Computed values

Ag [Fm-3m], substitutional In-Pt pair (both on Ag sites), cell with 108 lattice sites, actual separation 5.03 Å, nominal site separation 5.03 Å, 2 mutual host neighbours | DFT-r2SCAN | shortest Pt-Ag distance: 2.88 Å | displacement of Pt off the lattice site: 0.01 Å